crystal  space group  system  method  remark  result  experimental value
Al2GeSe  I-42d  -2.4% biaxial strain in the (001) plane, other dimensions held  LDA  -  hole eff. mass (directional harmonic avg.) 0.468 m_0  -
Al8N4AsP3  Cm  +2.25% uniaxial strain along [010], other dimensions held  PBEsol  -  strain-induced change in total energy 4.498 meV atom⁻¹; σ (uniaxial, tension positive) 4.450 GPa  -
Rb2LiNiF6  No. 225  AFM, alternating (111) planes  r2SCAN-L  -  magnetic moment 0.00 μB per atom  -
CuFeCl3I  No. 1  -  r2SCANh  not the ground state  largest local spin magnetic moment μ_spin 3.867 μB  -
RbCdSbCl6  P312  +1.2% biaxial strain in the (0001) plane  PBEsol  -  calculated band gap Eg 3.36 eV  -
Y3Rh2ZnAu2  No. 40  -  PET-MAD-S 1.6 (machine-learned potential)  -  volume per atom 20.6 Å³/atom  -
Ga4NP3  P3m1  at 12 GPa  PBEsol  -  volume per atom 16.1 Å³/atom  -
full-Heusler Co2FeAl  -  -  WC  -  magnetic moment 1.24 μB per atom  saturation moment per atom 1.38 μB
Pd5Cu4  No. 139  biaxially strained by -1% in the (100) plane  PET-MAD-S 1.6 (machine-learned potential)  -  volume per atom 13.4 Å³/atom  -
Sc4GaN5  No. 87  -  MACE-MPA-0 (machine-learned potential)  -  formation energy -1.54 eV/atom  -
UCoGa5  No. 123  +2% strain applied along the [001] axis  PBEsol  -  DOS within ~0.2 eV of EF 0.708 states/eV per atom; strain-induced change in total energy 3.788 meV atom⁻¹; σ (uniaxial, tension positive) 3.481 GPa  -
PbTaNO2  No. 123  in the BaTaNO2 lattice  PBEsol  -  calculated smallest direct gap 0.698 eV  -